{"compound": "ordered AlSb0.75P0.25", "space_group": "P-43m, #215", "system": "+2% uniaxial strain parallel to [111]", "method": "PBEsol", "electron band mass [m0]": 0.20}
{"compound": "Ga3 Rb1", "space_group": "I-4m2, #119", "system": "(100) biaxial strain, ε = -2.4%", "method": "PBE", "elastic strain energy [meV per atom]": 5.784, "avg. in-plane stress (+ = tension) [GPa]": -1.486}
{"compound": "CdAl2HfO6", "space_group": "P-3m1", "system": "-1.5% biaxial strain in the (0001) plane", "method": "PBEsol", "mean atomic volume [Å³ per atom]": 11}
{"compound": "ordered In0.25Al0.75N", "space_group": "Pmn21, #31", "method": "HSE06@PBE", "calculated E_g [eV]": 3.2}